Heusler TiCo2Al (Fm-3m), Cu substituting for Ti, 12.5% Cu by r²SCAN -> density of states within about 0.4 eV of the Fermi level 0.432 states/eV per atom, spin polarisation near the Fermi level 35.90 %, net spin moment of the cell 10.84 μB, largest spin moment on one atom 1.105 μB
Ag2Se2S (C2/m) by SG4 -> volume 22.4 Å³/atom
Zn$_2$Mg$_2$CsAs$_3$ (P$\bar{4}$m2), Ba dopant on a Cs site, 1/4 substitution by HSE06 (remark: doubtful: it includes the strain energy of another functional's geometry) -> substitution energy -0.13 eV
AuRu$_2$Ti$_3$ (P4/mmm) by PET-OMat-S (machine-learned potential) -> bulk modulus 173 GPa